Ba4Fe4(PO4)(SO4)7 (P1) by r²SCAN+U (remark: the magnetic order is undecided) → net spin moment 0.0 μB per atom
Cu3 P1 S3 Se1 (#31) by r²SCAN+rVV10 → net spin moment 0.0 μB per atom
Hf1 Ru2 Y1 (#225) by r2SCAN → net spin moment 0.0 μB per atom
Co1 N2 Se2 Zr2 (#166) by r2SCAN (remark: the magnetic order is undecided) → net spin moment 0.0 μB per atom
YHf2VO8 (I222) by r2SCAN → net spin moment 0.0 μB per atom
ZnV2O6 (C2/m) by HSE06 → net spin moment 0.0 μB per atom
C7 Nb10 (#12) by r2SCAN → net spin moment 0.0 μB per atom
BaSr2AlO4F (I4/mcm) by r2SCAN → net spin moment 0.0 μB per atom